First-principles data

bare tetragonal SrTiO3(001), TiO2-ended, ordered monolayer of the alcohol C12H26O (R-OH → RO* + H*, R = dodecyl, H* on a surface anion), 4.95 molecules per nm², 3 per cell / rev-vdW-DF2 (remark: this kind of calculation missed its lab check; such tilts were far too large; protons moved, so the layer isn't quite the equation's product) / mean θ_tilt (tail axis to surface normal) 32.3 degrees
bare Ta(110) surface, ordered monolayer of the thiol C18H38S (R-SH → RS* + ½ H2, R = octadecyl), 3.72 molecules per nm², 2 per cell / rev-vdW-DF2 (remark: this kind of calculation missed its lab check; such tilts were far too large) / mean θ_tilt (tail axis to surface normal) 49.5 degrees